L12 Al₃Li by WC => calculated energy band gap 0.00 eV
RbLiMgF4 (P4/mmm), at 4 GPa by HSE06@PBE => calculated energy band gap 8.05 eV